At the RPBE ΔSCF on r2SCAN+rVV10 geometries level, a surface N atom (bonded to 4 Ta, and to Sn of the adsorbate; 0.3 Å above the adsorbate-free surface's top heavy atom) beside intact adsorbed Sn(NMe2)4 on clean, distorted cubic TaN(100) surface (θ = 0.65 nm⁻²) (remark: its lab check passed, but had no case like this; the thin slab distorts; the surface is metastable, as it has a lower form; the slab is probably too thin, so it may be 0.4 eV off; at best metastable, as a reacted form is lower) shows a BE(N 1s) relative to the Fermi edge with single-line experimental calibration of 397.93 eV and a N 1s binding energy shift relative to the substrate peak of -0.52 eV.
According to HSE, an interfacial As dangling bond backed by three Ga, with H added, in HfO$_2$/GaAs(110) (interface 2: lower (110) face of GaAs abutting HfO$_2$, 1.1 Å into GaAs) (remark: one site in one model; one charge is only metastable; a lower structure may be missing; the passivant doesn't stay bonded at the defect; the defect moves or rebonds away from this site; its depth differs with its charge; this method missed its lab check) has an ε(0/-1) − E$_{VBM}$, GaAs of 1.58 eV.
According to PBEsol on r2SCAN geometries, an extra B atom in amorphous W2C (relaxed from the largest voids, mean over sites) (remark: not checked against measurements; a learned potential made the glass; the glass settled further at some sites) has a solution energy with respect to elemental bulk B of -0.39 eV.
According to HSE, Hf on Al's site next to a vacancy of Al in α-Al2O3 [R-3c] (charge +1, spin 3/2, about C1 symmetry, nucleus: O with 4 Al at 1.85 to 2.09 Å, 2.31 Å from the atom with the most spin) (remark: the ground state is unsure) has a ¹⁷O principal hyperfine coupling constant (smallest in magnitude) of -2.92 MHz, a ¹⁷O HFC principal value A$_{ii}$ (second largest in magnitude) of -3.00 MHz, a principal component of A(¹⁷O) with the largest absolute value of -26.4 MHz and a core-polarization contribution to the ¹⁷O isotropic hyperfine coupling constant of 6.36 MHz.
At the r²SCAN level, O on N's site at the perfect basal screw dislocation in GaN [P63mc] (Burgers vector 1/3⟨11-20⟩, line along ⟨11-20⟩, core structure: shuffle set, in the middle of a six-membered ring, one defect per 12.7 Å of line) (remark: this method missed its lab check in Si) shows a binding energy to the dislocation in charge state +1 (positive = attractive) of 0.63 eV.
According to G0W0@ωB97X-D3(BJ)//ωB97X-D3(BJ), gaseous AlMe2(iBu) (name: isobutyldimethylaluminium) (remark: not checked against measurements) has a binding energy of occupied level 14, counted from the highest, with levels of like energy grouped of 21.5 eV, a binding energy of occupied level 15, counted from the highest, with levels of like energy grouped of 21.9 eV, a binding energy of occupied level 16, counted from the highest, with levels of like energy grouped of 22.3 eV and a binding energy of occupied level 17, counted from the highest, with levels of like energy grouped of 25.2 eV.
At the r2SCAN+rVV10 level, GaN:Be,Sn (8.33 and 8.33 cat%, respectively), layered hexagonal structure with the layers fixed flat (σ = 0, single SQS configuration, Ga$_{40}$Be$_4$Sn$_4$N$_{48}$) shows a mean Bader net atomic charge on gallium of 1.69 e, a mean Bader net atomic charge on beryllium of 1.74 e, a mean Bader net atomic charge on tin of 2.17 e and a mean Bader net atomic charge on nitrogen of -1.74 e.
At the HSE06+D3(BJ) level, an interstitial H atom close to the interface of amorphous Al$_2$O$_3$ with single-layer MoS$_2$ (5.7 Å into the amorphous Al2O3 from interface 2, bonded to 1 O at charge +1, bonded to 2 Al at charge -1, Fermi level at the VBM of monolayer MoS2, against H2 molecules) (remark: one site in one model; not checked against measurements) shows a formation energy for a defect charge of 0 of 2.23 eV and a formation energy for a defect charge of -1 of 2.56 eV.
According to PBEsol on r2SCAN geometries, Be on N's site in Ti2AlN [P63/mmc] (remark: not checked against measurements) has a Be impurity formation energy, referenced to bulk Be and N$_2$ of 5.82 eV.
According to r2SCAN with half a core hole, an O atom (neighbours Zn at 1.90 Å (which has 3 O), In at 2.10 Å (5 O), In at 2.10 Å (6 O)) in low-density amorphous structure of InGaZnO$_4$ at 4.75 grams per cubic centimetre (no defects, quench #6, broadening = 1 eV, energy calibrated to expt. ZnO peak) (remark: such values missed their lab check; a learned potential made the glass) has an O K-edge onset energy (σ = 0.25 Mb) of 531.52 eV, an intensity-weighted mean energy of the O K-edge absorption (528–548 eV) of 538.49 eV, an O K-edge XAS peak position (1st of 4 peaks) of 533.5 eV, an energy position of oxygen K-edge XANES peak 2 of 4 of 536.3 eV, an O K-edge absorption peak energy (3rd of 4 peaks) of 539.2 eV and an E$_{peak}$ (O K-edge XAS, peak 4 of 4) of 543.5 eV.
At the HSE level, the complex formed by a substitutional beryllium atom and a substitutional magnesium atom (Be$_{\mathrm{C}}$–Mg$_{\mathrm{C}}$) in C [Fd$\bar{3}$m, #227] (charge -1, spin 1/2, about Cs symmetry, nucleus: Mg with 1 Be at 1.91 Å and 8 C at 1.94 to 2.57 Å, part of the defect, 2.01 Å from the atom with the most spin) shows a C$_Q$(²⁵Mg) of 17.9 MHz, a η of 0.17, a ∫(ρ↑ − ρ↓) dV over the atom's Voronoi cell of 0.049 electrons, a s-projected spin magnetization within the atom's PAW sphere of -0.004 electrons, a p-orbital spin population in the atom's PAW sphere of 0.018 electrons and a d-orbital spin population in the atom's PAW sphere of 0.018 electrons.
At the B3LYP-D4/C-PCM with 12 explicit outer waters level, aqueous [Ti(NH3)(H2O)6]⁴⁺ (capped trigonal prismatic, singlet) shows an avg. d(Ti–NH3) of 2.169 Å, a mean Ti–O(aqua) distance of 2.036 Å, a total number of HBs donated to the outer solvating waters of 13 and a number of hydrogen bonds accepted from outer-sphere water molecules of 0.00.